the process e⁻ + BCl₂(NH₃) → BCl₂⁻ + NH₃ (DEA, gas phase) was studied in ωB97M-V//ωB97X-D3(BJ) (remark: not checked against measurements), where its thermochemical threshold energy at 0 K equals -0.36 eV. the SiH₂(OH)-GeH₃ + CH3C(O)OOH reaction in water (Si-Ge bond oxidation, cluster model of SiGe) (reactants plus 3 explicit H2O, etchant conc. 1 M, multistep oxidative route) was studied in LC-ωPBE-D3(BJ)/SMD//B3LYP-D4 (remark: this method missed its lab check; in ωB97M-V/SMD it lies below a neighboring minimum, so is no barrier from that side), where its Gibbs energy of the second transition state relative to the separated reactants (2 H transfers, 25 °C) equals 61.9 kJ/mol. Within ωB97M-V//ωB97X-D3(BJ), the gas-phase ion-pair formation e⁻ + Ta(NtBu) → Ta⁻ + NtBu⁺ (rearranged) + e⁻ (remark: not checked against measurements; unsure, as CCSD(T) disagrees; an atom's spin-orbit lowering may be too small) is found to have a thermochemical threshold energy at 0 K of 11.73 eV. an isolated pair of neutral Tc and La atoms (lowest electronic state found, relative to the separate atoms) was studied in scalar-relativistic r2SCAN (remark: not checked against measurements), where its interaction energy (0.8 Å apart) equals 646.4 eV, its interaction energy (0.9 Å apart) equals 406.5 eV and its interaction energy (1 Å apart) equals 253.4 eV.